## clean TiN(100) versus NH₂/NH-terminated amorphous Si₃N₄ (4.3 and 4.3 nm⁻², respectively), initial uptake of tricarbonyl(1,3-cyclohexadiene)ruthenium after the inhibitor butanal (100 Pa; a layer with a one-molecule gap in each cell wherever it stays), precursor partial pressure 10 Pa
transition-state theory on rev-vdW-DF2//r²SCAN+rVV10 (no better than guessing on published processes) results
remark: this method missed its lab check on sticking probabilities; first steps on ideal surfaces, not a film's selectivity; one patch of a glass that a learned potential made; the slab has a lower form; this approach missed its lab check on selectivity; uptake on TiN(100) is rough
log₁₀ of the uptake selectivity ratio, TiN(100) over Si₃N₄, at 150 °C: -11.5
log₁₀ of the uptake selectivity ratio, TiN(100) over Si₃N₄, at 250 °C: -9.5
log₁₀ of the uptake selectivity ratio, TiN(100) over Si₃N₄, at 350 °C: -8.2